Computed values

Within r2SCAN, Y8In3GaO2 (Pm, monoclinic) is found to have an average distance d_avg from In to the 8 nearest atoms of 3.274 Å and an average distance d_avg from Ga to the 8 nearest atoms of 3.147 Å.

Sc4Rh8Zn2InGe (C2/m, monoclinic) was studied in r2SCAN, where its average distance d_avg from In to the 8 nearest atoms equals 2.746 Å and its average distance d_avg from Ge to the 8 nearest atoms equals 2.655 Å.

Within r2SCAN, Ti6InGaO2 (Amm2) is found to have an average distance d_avg from In to the 8 nearest atoms of 2.838 Å.